(1 3 0) orthorhombic CsCuLa2Se4 surface (Cmcm, #63), terminated by half a layer of Cu over Cs
functional: r²SCAN+rVV10
surface energy per unit area: 0.49 J m⁻²

(1 0 3) tetragonal Co2Si2Zr surface (I4/mmm, #139), terminated by Co over Si
functional: r2SCAN
surface energy per unit area: 2.18 J m⁻²

(0 0 1) monoclinic BiInS2 surface (C2/m, #12), terminated by half a layer of In over S
functional: r²SCAN+rVV10
surface energy per unit area: 0.58 J m⁻²

(0 0 1) orthorhombic Gd2O5Zr surface (Cmcm, #63), terminated by Gd over O
functional: r2SCAN
surface energy per unit area: 1.33 J m⁻²

(0 1 0) monoclinic IrMgP surface (P21/c, #14), terminated by IrMgP over IrMgP
functional: r2SCAN
surface energy per unit area: 1.18 J m⁻²

(0 0 1) orthorhombic Ba4OP2 surface (Cmce, #64), terminated by half a layer of Ba over Ba
functional: r²SCAN+rVV10
surface energy per unit area: 0.59 J m⁻²

(0001) trigonal As4Cu2Sr3Zn2 surface (P-3m1, #164), terminated by Zn over As
functional: r2SCAN
surface energy per unit area: 0.52 J m⁻²

(10-10) hexagonal Ba3MoN3 surface (P63/m, #176), terminated by Ba over N
functional: r²SCAN+rVV10
surface energy per unit area: 0.73 J m⁻²

(1 1 2) orthorhombic ordered MnGa0.25Al0.75 surface (Pmmm, #47), terminated by Mn4GaAl3 over Mn4GaAl3
functional: r2SCAN
surface energy per unit area: 1.50 J m⁻²

(1 0 0) orthorhombic B2Eu2GeO8 surface (Pbcn, #60), terminated by O over B
functional: r2SCAN
surface energy per unit area: 1.05 J m⁻²

(1 0 0) orthorhombic Pr2Se5U surface (Pnma, #62), terminated by half a layer of Se over U
functional: r²SCAN+rVV10
surface energy per unit area: 0.91 J m⁻²

(1 0 0) cubic Ga4Mo surface (Im-3m, #229), terminated by half a layer of Mo over 4 Ga
functional: r2SCAN
surface energy per unit area: 1.72 J m⁻²

MgWO4 (P2/c), (22-1) surface, ending in 0.5 O (out of MgWO4) over MgWO3.5 (out of MgWO4) and MgWO4
functional: r2SCAN
surface energy per unit area: 0.78 J m⁻²

(1 0 0) monoclinic C4H4BrCsN2O3 surface (P21/c, #14), terminated by H over H and O
functional: r²SCAN+rVV10
surface energy per unit area: 0.20 J m⁻²

(0 1 0) monoclinic C15H15Cl5Cu5N3S3 surface (Cm, #8), terminated by H over H, CN, C2H2 and Cl
functional: r²SCAN+rVV10
surface energy per unit area: 0.34 J m⁻²

(1 1 1) cubic NScZr3 surface (Pm-3m, #221), terminated by half a layer of N over ScZr3
functional: r2SCAN
surface energy per unit area: 1.72 J m⁻²